## BiBrSe in P21/m, No. 11
PET-MAD-S 1.6+D3(BJ) (machine-learned potential) results
lowest q = 0 optical phonon frequency ν_opt (minus sign if imaginary): 30.71 cm^-1

## O6PbSr2Zr in R3, No. 146
WC results
mean atomic volume: 14.5 Å³/atom

## C2HfSi in P63mc, No. 186
GGA-PBEsol results
remark: doubtful
mean electronic dielectric constant ε∞: 12.93
static refractive index n(0) averaged over directions: 3.595

## Au6HfPd2Sc3 in I4mm, No. 107
GGA-PBEsol results
calculated band gap: 0.00 eV